First-principles data

Q: What does PBE give for tetragonal ordered Mg0.5Zn0.5O in P4/mmm, #123 (remark: doubtful: it includes the strain energy of another functional's geometry)?
A: The total energy with respect to the C2/m-ordered phase is 0.429 meV/atom.